First-principles data

Q: What does GGA-PBE give for NiMoP₂ (nickel molybdenum phosphide) (P6₃/mmc, hexagonal)?
A: The lattice constant a is 3.350 Å, the lattice constant c is 11.17 Å, the density is 6.625 g/cm³, the mean distance to the nearest neighbour is 2.348 Å, the shortest distance from P to its first shell of neighbours is 2.307 Å and the longest distance from P to its first shell of neighbours is 2.469 Å.